- K2Pb(CO3)2 [#166]: HSE06 theoretical least direct gap 4.81 eV, theoretical band gap with spin-orbit coupling 4.27 eV, theoretical least direct gap with spin-orbit coupling 4.51 eV